First-principles data

| formula | system | theory | remark | ΔE(free molecule + empty glass → pre-reaction complex) [eV] |
|---|---|---|---|---|
| H-free amorphous silicon oxycarbide with 9 at.% C (Si<sub>42</sub>C<sub>10</sub>O<sub>64</sub> model) | reaction Si-C + CH3OH → Si-OCH3 + H-C of one molecule with one Si-C bond, one 2.05 Å bond chosen for a low-energy saddle point, first shell 2 O + 2 C around the attacked Si and 4 Si around the leaving C, whose remaining bonds make angles of 100°, 101° and 113° with that bond | PBE0-D3(BJ) on r2SCAN+rVV10 geometries | not checked against measurements; the glass is a bond-switching model | -0.51 |
| hydrogenated amorphous silicon carbide (SiC:H) with 42% H (modelled as Si40C44H60) | reaction Si-CH3 + HBr → Si-Br + CH4 of one molecule with one Si-CH3 bond, at one 1.86 Å bond picked as typical, with the attacked Si bonded to 4 C, and the leaving C to 3 H and 1 Si at angles of 107°, 113° and 114° to the bond | r2SCAN+rVV10 | not checked against measurements; the glass is a bond-switching model | 0.09 |
| vitreous Ta<sub>3</sub>N<sub>5</sub> | reaction Ta-N + NH3 → Ta-NH2 + H-N of one molecule with one Ta-N bond, for one 1.97 Å Ta–N bond chosen for its low-energy transition state, attacked Ta coordinated by 5 N, leaving N by 3 Ta, Ta–N–Ta angles 100° and 135° to that bond | r2SCAN+rVV10 | not checked against measurements; a learned potential made the glass; other bonds change too; the search is unsure in glasses with a metal | -0.15 |
| borophosphosilicate glass (Si<sub>28</sub>B<sub>6</sub>P<sub>4</sub>O<sub>75</sub>, B:P:Si = 3:2:14) | reaction P-O + HCl → P-Cl + H-O of one molecule with one P-O bond, for cleavage of one typical 1.56 Å bond between the P under attack (bound to 4 O) and the departing O (bound to 1 P and 1 Si, bond angle 147°) | PBE0-D3(BJ) on r2SCAN+rVV10 geometries | not checked against measurements; the glass is a bond-switching model | 0.08 |
| vitreous TeO<sub>2</sub> | reaction Te-O + H2O → Te-OH + H-O of one molecule with one Te-O bond, for cleavage of one 2.13 Å bond selected for a low transition-state energy, where the attacked Te has 4 O neighbors and the departing O has 2 Te neighbors, with an Te–O–Te angle of 112° | r2SCAN on r2SCAN+rVV10 geometries | not checked against measurements; a learned potential made the glass; other bonds change too | -0.37 |
| vitreous Si<sub>4</sub>O<sub>5</sub>N<sub>2</sub> | reaction Si-N + HCl → Si-Cl + H-N of one molecule with one Si-N bond, one representative scissile bond of 1.73 Å making angles of 107° and 129° at N, first shells: 2 O and 2 N around the attacked Si, 3 Si around the leaving N | PBE0-D3(BJ) on r2SCAN+rVV10 geometries | not checked against measurements; a learned potential made the glass | -0.46 |
| hydrogenated amorphous silicon, with 10% H (modelled as H12Si108) | reaction Si-Si + H2S → Si-SH + H-Si of one molecule with one Si-Si bond, at one 2.29 Å bond picked as typical, with the attacked Si bonded to 1 H and 3 Si, and the leaving Si to 4 Si at angles of 103°, 113° and 123° to the bond | r2SCAN+rVV10 | not checked against measurements; a learned potential made the glass; some cells of the glass have a lower form | 0.30 |
| amorphous SiOₓ with x = 1.75 (modelled as Si40O70) | reaction Si-O + H2 → Si-H + H-O of one molecule with one Si-O bond, at one 1.62 Å bond picked as typical, with the attacked Si bonded to 4 O, and the leaving O to 2 Si at an angle of 125° to the bond | rev-vdW-DF2 on r2SCAN+rVV10 geometries | not checked against measurements; the glass is a bond-switching model | 0.51 |
| amorphous Nb2O5 | reaction Nb-O + H2 → Nb-H + H-O of one molecule with one Nb-O bond, at one 3.99 Å bond picked for a low transition state, with the attacked Nb bonded to 6 O, and the leaving O to 2 Nb at angles of 55° and 167° to the bond | PBE0-D3(BJ) on r2SCAN+rVV10 geometries | not checked against measurements; a learned potential made the glass; other bonds change too; the search is unsure in glasses with a metal; counted from a lower form of the glass | -0.08 |
| vitreous Y<sub>2</sub>O<sub>3</sub> | reaction Y-O + NH3 → Y-NH2 + H-O of one molecule with one Y-O bond, for one 2.19 Å Y–O bond chosen for its low-energy transition state, attacked Y coordinated by 6 O, leaving O by 3 Y, Y–O–Y angles 113° and 124° to that bond | r2SCAN+rVV10 | not checked against measurements; a learned potential made the glass; other bonds change too; the search is unsure in glasses with a metal; includes a lasting rearrangement of the glass | -0.38 |
| vitreous InGaZnO<sub>4</sub> | reaction Zn-O + H2 → Zn-H + H-O of one molecule with one Zn-O bond, for cleavage of one typical 1.99 Å bond between the Zn under attack (bound to 4 O) and the departing O (bound to 3 Zn and 1 In, at 107°, 108° and 126° to that bond) | rev-vdW-DF2 on r2SCAN+rVV10 geometries | not checked against measurements; a learned potential made the glass; the search is unsure in glasses with a metal | 0.86 |
| amorphous Si2N2O | reaction Si-N + H2S → Si-SH + H-N of one molecule with one Si-N bond, at one 1.69 Å bond picked as typical, with the attacked Si bonded to 3 N and 1 O, and the leaving N to 3 Si at angles of 121° and 139° to the bond | r2SCAN+rVV10 | not checked against measurements; a learned potential made the glass; other bonds change too | 2.82 |
| porous organosilicate glass (SiCOH) with two methyl groups to three Si (modelled as Si27C18O45H54) | reaction Si-CH3 + HBr → Si-Br + CH4 of one molecule with one Si-CH3 bond, at one 1.84 Å bond picked as typical, with the attacked Si bonded to 3 O and 1 C, and the leaving C to 3 H and 1 Si at angles of 110°, 111° and 111° to the bond | PBE0-D3(BJ) on r2SCAN+rVV10 geometries | not checked against measurements; the glass is a bond-switching model | -0.41 |
| vitreous As<sub>2</sub>Se<sub>3</sub> | reaction Se-Se + H2O → Se-OH + H-Se of one molecule with one Se-Se bond, at one 2.46 Å bond picked for a low transition state, with the attacked Se bonded to 1 As and 1 Se, and the leaving Se to 1 As and 1 Se at an angle of 80° to the bond | rev-vdW-DF2 on r2SCAN+rVV10 geometries | not checked against measurements; a learned potential made the glass | -0.25 |
| amorphous SiOCN with 11% H (modelled as Si40O40N18C10H14) | reaction Si-N + CH3OH → Si-OCH3 + H-N of one molecule with one Si-N bond, at one 1.75 Å bond picked for a low product, with the attacked Si bonded to 2 O and 2 N, and the leaving N to 3 Si at angles of 125° and 126° to the bond | r2SCAN+rVV10 | not checked against measurements; the glass is a bond-switching model | -0.80 |
| vitreous LaAlO<sub>3</sub> | reaction Al-O + CH3OH → Al-OCH3 + H-O of one molecule with one Al-O bond, at one 1.78 Å bond picked for a low transition state and for a low product, with the attacked Al bonded to 4 O, and the leaving O to 3 Al and 1 La at angles of 91°, 92° and 175° to the bond | PBE0-D3(BJ) on r2SCAN+rVV10 geometries | not checked against measurements; a learned potential made the glass; the search is unsure in glasses with a metal | 0.02 |
| vitreous Zn<sub>2</sub>SiO<sub>4</sub> | reaction Zn-O + HF → Zn-F + H-O of one molecule with one Zn-O bond, one representative scissile bond (1.95 Å), attacked Zn centre bound to 4 O, leaving-group O bound to 1 Si and 2 Zn at 109° and 135° to the scissile bond | rev-vdW-DF2 on r2SCAN+rVV10 geometries | not checked against measurements; a learned potential made the glass; the search is unsure in glasses with a metal | -0.14 |
| amorphous GeSe | reaction Ge-Ge + H2 → Ge-H + H-Ge of one molecule with one Ge-Ge bond, at one 2.52 Å bond picked as typical, with the attacked Ge bonded to 4 Ge, and the leaving Ge to 2 Se and 2 Ge at angles of 85°, 114° and 120° to the bond | PBE0-D3(BJ) on r2SCAN+rVV10 geometries | not checked against measurements; a learned potential made the glass | 0.08 |
| vitreous Y<sub>2</sub>Si<sub>2</sub>O<sub>7</sub> | reaction Si-O + NH3 → Si-NH2 + H-O of one molecule with one Si-O bond, site selected as typical, Si–O distance 1.67 Å, first shell of 4 O for the attacked Si and 2 Si for the leaving O, Si–O–Si = 123° | r2SCAN on r2SCAN+rVV10 geometries | not checked against measurements; a learned potential made the glass; other bonds change too; the search is unsure in glasses with a metal | 2.38 |
| ordinary-density a-SiO<sub>2</sub> constructed with a bond-switching algorithm | reaction Si-O + HBr → Si-Br + H-O of one molecule with one Si-O bond, at one Si–O–Si linkage of 133°, 1.63 Å breaking bond selected for a low-energy final state, target Si bonded to 4 O, leaving O to 2 Si | r2SCAN on r2SCAN+rVV10 geometries | not checked against measurements; the glass is a bond-switching model | -0.19 |
| organosilicate glass (SiCOH) with one methyl group to each Si (modelled as Si22C22O33H66) | reaction Si-CH3 + H2S → Si-SH + CH4 of one molecule with one Si-CH3 bond, at one 1.85 Å bond picked for a low product, with the attacked Si bonded to 2 O and 2 C, and the leaving C to 3 H and 1 Si at angles of 111°, 111° and 112° to the bond | r2SCAN+rVV10 | not checked against measurements; the glass is a bond-switching model | -0.25 |
| vitreous Na<sub>2</sub>Si<sub>2</sub>O<sub>5</sub> | reaction Na-O + H2 → Na-H + H-O of one molecule with one Na-O bond, single typical site, bond length 2.23 Å, first shell of target Na: 5 O, of leaving O: 1 Si and 3 Na, angles to the bond at O: 97°, 97°, 134° | rev-vdW-DF2 on r2SCAN+rVV10 geometries | not checked against measurements; a learned potential made the glass; the search is unsure in glasses with a metal | -0.08 |
| organosilicate glass (SiCOH) with 25% of its bridges as Si-CH<sub>2</sub>-Si (Si<sub>32</sub>C<sub>16</sub>O<sub>48</sub>H<sub>32</sub> model) | reaction Si-C + HBr → Si-Br + H-C of one molecule with one Si-C bond, 1.87 Å bond selected for a low-energy activated complex, first shell of 2 O and 2 C for the attacked Si, 2 H and 2 Si for the leaving C, Si–C–neighbor angles 108°, 108°, 120° | rev-vdW-DF2 on r2SCAN+rVV10 geometries | not checked against measurements; the glass is a bond-switching model | -0.11 |
| amorphous Hf2Si2O5N2 | reaction Hf-O + H2 → Hf-H + H-O of one molecule with one Hf-O bond, at one 1.96 Å bond picked for a low transition state, with the attacked Hf bonded to 4 O and 2 N, and the leaving O to 1 Si and 1 Hf at an angle of 131° to the bond | r2SCAN+rVV10 | not checked against measurements; a learned potential made the glass; the search is unsure in glasses with a metal | 0.25 |